First-principles data

Calculations on a neutral Cu interstitial in Sr2Cu4ZnSi3 (space group P-4m2) (30-atom cell, from the pure elements) with PBEsol yield a defect formation energy of 1.4 eV. Calculations on a nanosheet of HfSn2S6 (space group P-31m) (3 layers) with r²SCAN+D3(BJ) yield an ionization potential (IP) of 7.0 eV. Calculations on the LaRu2GeSi (100) surface (space group I4mm) (8.5 Å film) with HSE06 yield a calculated E_gap of 0.0 eV. With r2SCAN, we obtain for Al_{Ge} (site 5 of 7) in Ge7C5 (space group Cm) (1 in 21) a density of states within about 0.4 eV of the Fermi energy of 0.099 states/eV per atom. With r²SCAN+D3(BJ), we obtain for Ta_{Ti} in TiSe2 (space group C2/m) (1 in 12) a substitution energy E_sub of 1.0 eV. Calculations on the Sc2IrPt (110) surface (space group P4/mmm) (9.1 Å film) with WC yield a WF of 4.0 eV. With PBEsol, we obtain for the ScZrTaO6 (100) surface (space group P4_2nm) (9.6 Å film) an electron affinity (EA) of 4.2 eV. Calculations on the (110) surface of TiMnRuSn (space group F-43m) (8.7 Å film) with MACE-MPA-0 (machine-learned potential) yield a surface formation energy of 1.6 J/m². With HSE06, we obtain for Mn2BrI5 (space group Amm2) a net magnetization of 1.0 Bohr magnetons per atom. Calculations on the Au2Ag3Zn6 (100) surface (space group C2/m) (18.7 Å film) with r²SCAN+SOC (remark: doubtful: it includes the strain energy of another functional's geometry) yield a surface formation energy of 0.8 J/m². Calculations on Si substituting for Sn in Ag2Sn (space group C2/m) (1 in 12) with HSE06 (remark: doubtful: it includes the strain energy of another functional's geometry) yield a substitution energy E_sub of 0.9 eV. Calculations on the Ti3Ni5 (110) surface (space group P4/mmm) (4.3 Å film) with HSE06 yield a WF of 4.1 eV. Calculations on Y_{Sc} in Sc2Pd8Te (space group P4/mmm) (1 in 6) with r2SCAN yield a density of states within about 0.4 eV of the Fermi energy of 0.292 states/eV per atom. Calculations on AgCu2BiSe4 (space group Fmm2) with r2SCAN yield a calculated E_gap of 0.0 eV. Calculations on Ag_{Pt} (next to 4 Mg and 8 Pt) in MgPt6Bi (space group P4/mmm) (1 in 24) with PBEsol yield a substitution energy E_sub of 0.5 eV. With r2SCAN, we obtain for P_{O} (site 1 of 2) in BaRh4O8 (space group R-3m) (1 in 16) a unit-cell edge length a of 6.114 Å, a unit-cell edge length c of 18.41 Å, an average of the 3 shortest interatomic distances from the doping site of 2.311 Å and an atomic volume change ΔΩ/Ω0 of 0.112 %.